DFT results

With DFT (r2SCAN), we obtain for K2LiOsO6 [Fmm2] a volume of 13 Å³ per atom.